DFT results

C15H8OCl4 (P1); HSE06; calculated energy gap: 3.0 eV